PBE predicts that In2BAlAs4 (#156) has a DOS near EF (about ±0.2 eV) of 0.068 states/eV per atom.
PBE+D3(BJ) gives Bi4P3Cl3 (C2/m) (-0.75% biaxial strain in the (001) plane) a distance from P to its farthest first-shell neighbor of 2.862 Å and an out-of-plane strain normal to (001) of 0.749 %.
LDA (VWN) gives TiSeS (#156) (remark: doubtful) a DOS near EF (about ±0.2 eV) of 0.248 states/eV per atom.
LDA gives Au3AsS3 (#161) (keeping the Ag3AsS3 lattice) a theoretical minimum direct band gap of 1.412 eV.
PBEsol predicts that Co3NiSi4 (#146) (remark: doubtful: it includes the strain energy of another functional's geometry) has a formation enthalpy of -0.67 eV per atom.
LDA (VWN) gives CoCdO2 (#166) (ε_biax = +3.6% in the (0001) plane) a net magnetic moment μ of 0.76 Bohr magnetons per atom.
LDA predicts that zinc-blende HgTe (remark: doubtful: it includes the strain energy of another functional's geometry) has a relative energy E_rel (reference: P3221 structure) of -29.98 meV/atom.
PBE+U predicts that CdAg4Cr3O8 (#166) has a highest spin magnetic moment among all atomic sites of 2.990 Bohr magnetons.